Simulation summary

Calculations on the reaction Hf(NMe2)4 → Hf(NMe2)3* + NMe2* (Hf(NMe2)4 = tetrakis(dimethylamido)hafnium) at a full inhibitor layer of 1,3-diisopropylimidazol-2-ylidene (bound by IiPr → C9H15N2* + ½ H2; 1.9 per nm²) on bare Ru(0001) slab (1.57 nm² cell) with r²SCAN+rVV10 (remark: not checked against measurements; from a constrained structure, not a true saddle) yield an energy of the transition state with respect to the separated reactants of 3.92 eV, an energy barrier with respect to the adsorbed state of 4.69 eV and a transition-state energy difference between the inhibited and uninhibited surfaces (inhibited − uninhibited, each at its best site) of 7.12 eV. Calculations on HfCl4 adsorbed on a full inhibitor layer of aniline (bound by aniline → C6H6N* + ½ H2; 2.4 per nm²), less one molecule per cell, on bare Ta(110) slab (1.23 nm² cell) with transition-state theory on optB88-vdW//r²SCAN+rVV10 (remark: not checked against measurements; with estimated vibrations) yield an E<sub>a</sub>(molecular desorption, 250 °C) in the Arrhenius rate law of 2.96 eV, a log10 of the rate constant for non-dissociative desorption in s⁻¹ at 150 °C of -17.4, a log10 of the rate constant for non-dissociative desorption in s⁻¹ at 250 °C of -10.6 and a log10 of the rate constant for non-dissociative desorption in s⁻¹ at 350 °C of -6.0. With transition-state theory on optB88-vdW//r²SCAN+rVV10, we obtain for methoxo(methyl)bis(methylcyclopentadienyl)hafnium adsorbed on amorphous SiO<sub>2</sub> with 4.1 × 10¹⁴ F atoms/cm² (1.45 nm² cell) (remark: not checked against measurements; one patch of a glass that a learned potential made; the adsorbed molecule has a nearly broken bond; the slab has a lower form) a log10 of the rate constant for non-dissociative desorption in s⁻¹ at 150 °C of 11.0 and a log10 of the rate constant for non-dissociative desorption in s⁻¹ at 250 °C of 13.0. Calculations on the reaction Ru(EtCp)2 → Ru(EtCp)* + EtCp* (Ru(EtCp)2 = bis(ethylcyclopentadienyl)ruthenium) on (110) face of tungsten with a half monolayer of atomic oxygen adsorbed in threefold hollow positions (2×1 periodicity) (1.13 nm² cell) with r²SCAN+rVV10 (remark: this method missed its lab check on barriers; the saddle covers only part of the step) yield an energy barrier with respect to the adsorbed state of 1.28 eV and an energy of the transition state with respect to the separated reactants of 0.23 eV. With transition-state theory on r²SCAN+rVV10, we obtain for tricarbonyl(trimethylenemethane)ruthenium adsorbed on a full inhibitor layer of aniline (bound by aniline → C6H6N* + ½ H2; 3.7 per nm²), less one molecule per cell, on bare Cu(110) slab (1.08 nm² cell, gas at 10 Pa) (remark: not checked against measurements; with estimated vibrations) a log10 θ<sub>mol</sub>,eq (fractional, non-reactive) at 250 °C of -6.7. Calculations on (1,3-cyclohexadiene)(p-cymene)ruthenium adsorbed on Co native oxide surface model: wurtzite CoO(0001), 5.7 OH/nm², all bridging (1.40 nm² cell) with rev-vdW-DF2//r²SCAN+rVV10 (remark: not checked against measurements; this method nearly closes the oxide's gap) yield a ΔE<sub>ads</sub> for the molecularly adsorbed state (negative = stable) of -0.95 eV. Calculations on the reaction O-H* + Mo(MeCp)(CO)2(NO) → O-Mo(CO)2(NO)* + MeCpH (Mo(MeCp)(CO)2(NO) = dicarbonyl(methylcyclopentadienyl)(nitrosyl)molybdenum) on amorphous WO<sub>3</sub> with 4.1 OH/nm² (model of the native oxide on W) (1.46 nm² cell, gas at 10 Pa) with transition-state theory on optB88-vdW//r²SCAN+rVV10 (remark: r2SCAN+rVV10 missed its lab check on sticking probabilities; a lower path may exist; one patch of a glass that a learned potential made) yield a lg(r<sub>net</sub> / s⁻¹) per site, competing pathways excluded, T = 150 °C of 0.7, a lg(r<sub>net</sub> / s⁻¹) per site, competing pathways excluded, T = 250 °C of 0.3, a lg(r<sub>net</sub> / s⁻¹) per site, competing pathways excluded, T = 350 °C of 0.0 and a lg(r<sub>net</sub> / s⁻¹) per site, competing pathways excluded, T = 450 °C of -0.1. Calculations on the reaction Hf(NO3)4 → Hf(NO3)3* + NO3* at a full inhibitor layer of (dimethylamino)trimethylsilane (bound by SiMe3(NMe2) + H* → SiC3H9* + C2H7N; 2.5 per nm²) on OH-terminated amorphous HfO<sub>2</sub> (6.7 OH nm⁻²) (1.19 nm² cell) with optB88-vdW//r²SCAN+rVV10 (remark: not checked against measurements; one patch of a glass that a learned potential made; the top may be a constrained point on the way into the layer; the top of the way in, as none of the reaction's own was located) yield an energy of the transition state with respect to the separated reactants of -0.26 eV and a transition-state energy difference between the inhibited and uninhibited surfaces (inhibited − uninhibited, each at its best site) of 1.85 eV. Calculations on the reaction O-H* + InCp → O-In* + CpH (InCp = (cyclopentadienyl)indium) at a full inhibitor layer of (dimethylamino)trimethylsilane (bound by SiMe3(NMe2) + H* → SiC3H9* + C2H7N; 2.7 per nm²) on OH-terminated amorphous Al<sub>2</sub>O<sub>3</sub> (7.2 OH nm⁻²) (1.11 nm² cell) with rev-vdW-DF2//r²SCAN+rVV10 (remark: not checked against measurements; one patch of a glass that a learned potential made; the slab has a lower form) yield an energy of the transition state with respect to the separated reactants of 0.47 eV, an energy barrier with respect to the adsorbed state of 0.93 eV, a transition-state energy difference between the inhibited and uninhibited surfaces (inhibited − uninhibited, each at its best site) of 0.51 eV, an energy of the adsorbed products relative to the separated reactants of -0.52 eV and an overall reaction energy, separated reactants to separated products of -0.19 eV. Calculations on the reaction Ta(NMe2)5 → C10H29N5Ta* + H* (by C-H scission; Ta(NMe2)5 = pentakis(dimethylamido)tantalum) on disordered RuO<sub>2</sub>/Ru(0001) with 3.8 OH nm⁻², a stand-in for ruthenium's native oxide (1.57 nm² cell, gas at 10 Pa) with transition-state theory on r²SCAN+rVV10 (remark: this method missed its lab check on sticking probabilities; one patch of a glass that a learned potential made; other bonds change too; with estimated vibrations) yield a log10 of the prefactor of the reaction from the adsorbed state in s⁻¹ at 250 °C of 13.1 and a decadic logarithm of the rate coefficient in s⁻¹ for reaction out of the adsorbed state at 250 °C of 6.7. With transition-state theory on rev-vdW-DF2//r²SCAN+rVV10 (no better than guessing on published processes), we obtain for the initial uptake of (cyclopentadienyl)trimethoxohafnium with no inhibitor on clean Cu(111) compared with amorphous Ta<sub>2</sub>O<sub>5</sub> with an OH density of 4.7 nm⁻² (precursor at 10 Pa) (remark: this method missed its lab check on sticking probabilities; first steps on ideal surfaces, not a film's selectivity; one patch of a glass that a learned potential made; the slab has a lower form; this approach missed its lab check on selectivity) a log10[uptake rate on Cu(111) / uptake rate on Ta<sub>2</sub>O<sub>5</sub>] at 150 °C of -7.6 and a log10[uptake rate on Cu(111) / uptake rate on Ta<sub>2</sub>O<sub>5</sub>] at 250 °C of -7.7. With transition-state theory on optB88-vdW//r²SCAN+rVV10, we obtain for the reaction MoOCl4 → MoCl4* + O* on hydrogen-passivated Si<sub>0.5</sub>Ge<sub>0.5</sub>(100)-(2×1) surface with a single H on every dimer atom (1.22 nm² cell, gas at 10 Pa) (remark: r2SCAN+rVV10 missed its lab check on sticking probabilities; a higher saddle may lie on the way; an electron probably moves on adsorption; one random arrangement of the alloy; other bonds change too; the product can fall back, so it assumes a further step that takes 1 s; with estimated vibrations) a lg(r<sub>net</sub> / s⁻¹) per site, competing pathways excluded, T = 150 °C of -0.2, a lg(r<sub>net</sub> / s⁻¹) per site, competing pathways excluded, T = 250 °C of -0.8, a lg(r<sub>net</sub> / s⁻¹) per site, competing pathways excluded, T = 350 °C of -2.6 and a lg(r<sub>net</sub> / s⁻¹) per site, competing pathways excluded, T = 450 °C of -3.9. With r²SCAN+rVV10, we obtain for Mo(CO)6 adsorbed on a full inhibitor layer of hexanethiol (bound by HexSH → C6H13S* + ½ H2; 5.6 per nm²) on clean TiN(100) (1.78 nm² cell) (remark: its electronic state is in doubt) a shortest distance from the molecule's O to an inhibitor's H of 2.53 Å, a precursor Mo height relative to the top of the undisturbed layer (highest heavy atom) of 4.0 Å and a Q<sub>Bader</sub>(adsorbate) of -0.02 e. Calculations on MoCl5 adsorbed on a full inhibitor layer of acetic acid (bound by AcOH + OH* → C2H3O2* + H2O; 4.1 per nm²) on amorphous MoO3 with 4.1 OH per nm² (a model of molybdenum's native oxide) (1.46 nm² cell) with r²SCAN+rVV10 (remark: not checked against measurements; a structure isn't fully relaxed; one patch of a glass that a learned potential made; the reference layer relaxed to a lower form) yield a ΔE<sub>ads</sub> for the molecularly adsorbed state (negative = stable) of -1.07 eV. With ωB97M-V//r²SCAN+rVV10, we obtain for the reaction HfCl4 → HfCl3* + Cl* at a full inhibitor layer of (dimethylamino)trimethylsilane (bound by SiMe3(NMe2) + H* → SiC3H9* + C2H7N; 2.8 per nm²), less one molecule per cell, on hydroxylated wurtzite ZnO(0001) (5.6 bridging OH/nm²) (1.44 nm² cell) (remark: not checked against measurements; the polar slab has an unscreened field) an energy of the transition state with respect to the separated reactants of -3.22 eV, an energy barrier with respect to the adsorbed state of 0.54 eV and an energy of the adsorbed products relative to the separated reactants of -3.31 eV. Calculations on the reaction [C8H18O3P]* + Mo(CO)6 → [C8H18O3P]Mo(CO)5* + CO at a full inhibitor layer of octylphosphonic acid (bound by OctPO3H2 + NH2* → PC8H18O3* + NH3; 4.3 per nm²) on a-Si<sub>3</sub>N<sub>4</sub> surface bearing 4.3 NH<sub>2</sub> groups and 4.3 NH groups per nm² (1.16 nm² cell, gas at 10 Pa) with transition-state theory on rev-vdW-DF2//r²SCAN+rVV10 (remark: not checked against measurements; from a constrained structure, not a true saddle; its edge-sharing tetrahedra may be unusually reactive; one patch of a glass that a learned potential made; the final products' energy is unknown; the slab has a lower form; with estimated vibrations) yield a lg(r<sub>net</sub> / s⁻¹) per site, competing pathways excluded, T = 150 °C of -52.6, a lg(r<sub>net</sub> / s⁻¹) per site, competing pathways excluded, T = 250 °C of -42.6 and a lg(r<sub>net</sub> / s⁻¹) per site, competing pathways excluded, T = 350 °C of -35.8.